the third transition state in the aqueous cleavage of the Si-Si bond of SiH3-SiH3 (a cluster model of silicon) by water (helped by NH3) (3 further explicit waters, etchant at 1 mol/L, associative path; at this point: H transfer) was studied in B3LYP-D4/C-PCM, where its r(Si–Si_leaving) equals 4.176 angstrom and its imaginary-mode frequency ν_i (magnitude) equals 498 1/cm. A Zn atom (bonded to 4 O; 3.63 Å from the defect) at an O vacancy holding two H (charge 0; as two H on metals; the missing O was bonded to 3 In and 1 Zn; nearest metals In at 2.1 Å, Zn at 2.3 Å, In at 2.5 Å, In at 2.6 Å and Zn at 3.4 Å) in amorphous InGaZnO_x (In/Ga/Zn molar ratio 1/1/2) was studied in r2SCAN (remark: not checked against measurements; a learned potential made the glass; includes a lasting rearrangement of the glass; with the core hole its sign may differ), where its initial-state Zn 1s core-level shift (CLS) from the mean Zn binding energy in the defect-free film equals -0.30 eV and its Zn 1s BE shift (initial state only, same atom, defective minus pristine) equals -0.35 eV. Y in place of Hf paired with a vacancy of O at the 180° domain wall on (100) in polar orthorhombic (Pca21) HfO2 (with the tetragonal pattern kept and the polar layers in register, charge +1, defect at (0.5, 0, 0.5) and (0.25, -0.25, 0.75) of the non-polar parent's cell, 3-fold O site, one defect per 51 Å² of wall, wall moving with oxygen staying in its cation tetrahedron) was studied in PBEsol on r2SCAN+rVV10 geometries (remark: not checked against measurements; the wall slides freely from some places; the fixed cell favours places midway through a step; depends on the cell's width; a well on the path isn't counted; uncorrected for its images' field, which can attract the wall), where its overall migration barrier of the domain wall past the defect in the easier direction equals 0.805 eV and its ΔE_barrier for the DW to pass the defect, overall, harder direction equals 0.945 eV. Within B3LYP-D4/C-PCM, the aqueous cleavage of the Si-B bond of SiH2(OH)-BH3⁻ (a cluster model of boron-doped silicon) by F⁻ (1 M etchant, +3 explicit H2O, direct reaction, no adduct formed) (remark: this method missed its lab check; continuum solvation is poor at so high a charge) is found to have a rise in G at 25 °C evaluated between the same two points as the ωB97M-V barrier of 144.1 kJ mol⁻¹.